r2SCAN+U and HSE06 run on AgCoCrF6 [P-31c] finished: max. polar LO freq. = 593 cm-1
r2SCAN meta-GGA run on Sr3PbF8 [I4/mmm], at a temperature of 300 K finished: 50% thermal conductivity accumulation frequency = 43 cm-1, 90% thermal conductivity accumulation frequency = 197 cm-1